Calculated properties

Crystal	Space group	System	Theory	Remark	Result
Li2ScAg2	C2/m	(110) surface plane, 10.4 Å thick	DFT (PBE)	-	average DOS within approximately ±0.2 eV of the Fermi level 0.566 states/eV per atom
ThCd3	P63/mmc	(0001) surface plane, 4.9 Å thick	DFT (PBEsol)	doubtful	average DOS within approximately ±0.2 eV of the Fermi level 1.320 states/eV per atom
ordered CdS0.5Se0.5	P4/mmm	-	DFT-LDA	doubtful	average DOS within approximately ±0.2 eV of the Fermi level 0.148 states/eV per atom
CaC2-type lutetium dicarbide	I4/mmm	(100) surface plane, 5.3 Å thick	r2SCAN meta-GGA	-	average DOS within approximately ±0.2 eV of the Fermi level 0.292 states/eV per atom
W2MoTaN4	P3m1	(11-20) surface plane, 7.2 Å thick	DFT (PBEsol)	-	average DOS within approximately ±0.2 eV of the Fermi level 0.584 states/eV per atom
B2 YIr	Pm-3m	(110) surface plane, 19.1 Å thick	DFT-LDA	doubtful	average DOS within approximately ±0.2 eV of the Fermi level 0.574 states/eV per atom
Y2BiO2	I4/mmm	-	DFT (PBE)	-	average DOS within approximately ±0.2 eV of the Fermi level 0.125 states/eV per atom
rocksalt niobium monocarbide	-	-	DFT (PBE)	-	average DOS within approximately ±0.2 eV of the Fermi level 0.373 states/eV per atom; average vF 7.997 10⁵ m/s
FeNiB	Ima2	(010) surface, 5.0 Å film	DFT (PBEsol)	-	average DOS within approximately ±0.2 eV of the Fermi level 0.849 states/eV per atom; spin polarisation near the Fermi level -60.33 %; maximum spin magnetic moment on a single atom 2.491 Bohr magnetons
rocksalt hafnium nitride	-	(110) surface plane, 9.5 Å thick	WC	-	average DOS within approximately ±0.2 eV of the Fermi level 0.416 states/eV per atom
NbW	Cmmm	(100) surface, 9.6 Å film	DFT (PBE)	-	average DOS within approximately ±0.2 eV of the Fermi level 1.236 states/eV per atom
B20 PtAl	P213	(001) surface, 12.2 Å film	r2SCAN meta-GGA	-	average DOS within approximately ±0.2 eV of the Fermi level 0.223 states/eV per atom
bcc indium	-	-	DFT-LDA	-	average DOS within approximately ±0.2 eV of the Fermi level 0.454 states/eV per atom; average vF 15.29 10⁵ m/s
NbWMo	Fmm2	(010) surface plane, 9.0 Å thick	DFT (PBEsol)	-	average DOS within approximately ±0.2 eV of the Fermi level 0.823 states/eV per atom
L12 Ag3In	-	(111) surface plane, 12.2 Å thick	PW91	-	average DOS within approximately ±0.2 eV of the Fermi level 0.366 states/eV per atom
W2MoSi6	Fmmm	(100) surface, 4.6 Å film	DFT (PBE)	-	average DOS within approximately ±0.2 eV of the Fermi level 0.567 states/eV per atom